Simulation summary

ωB97M-V/C-PCM//B3LYP-D4 run on the aqueous cleavage of the Si-N bond of Si(NH2)(OH)2-NHSiH3 (a cluster model of silicon nitride) by HF with HCl, 3 further explicit waters, etchant at 1 mol/L, its parts already together, associative path (remark: this method missed its lab check) finished: free energy of the pre-reaction complex with respect to the isolated reactants at 25 °C = -36.4 kJ mol⁻¹, Gibbs free energy difference ΔG at 25 °C of transition state 1 (Si-F formation accompanied by H transfer) with respect to the sum of the isolated reactants = -18.8 kJ mol⁻¹, Gibbs free energy of the first intermediate (adduct) relative to the separated reactants at 25 °C = -51.5 kJ mol⁻¹, Gibbs free energy of the second intermediate (adduct) relative to the separated reactants at 25 °C = -92.6 kJ mol⁻¹, relative Gibbs energy of the post-reaction complex (25 °C, separated reactants as zero) = -120.9 kJ mol⁻¹
r2SCAN-D4/SMD//B3LYP-D4 run on reaction in which HO2⁻ in water oxidizes the silicon–silicon bond of the Si model cluster SiH(SiH3)2-SiH3, multistep oxidation in 1 M etchant with 6 extra explicit solvent waters (remark: this method missed its lab check) finished: free energy of the pre-reaction complex with respect to the isolated reactants at 25 °C = 34.3 kJ mol⁻¹, activation free energy from the separated reactants to the first transition state (Si–O bond formation) at 25 °C = 40.4 kJ mol⁻¹, Gibbs energy change on forming the intermediate (bond not yet broken) from the isolated reactants at 25 °C = 25.5 kJ mol⁻¹, ΔG_rel(TS2) vs. separated reactants, 2 Si-O bonds made, Si-Si and O-O broken, 25 °C = 22.0 kJ mol⁻¹, relative Gibbs energy of the post-reaction complex (25 °C, separated reactants as zero) = -467.1 kJ mol⁻¹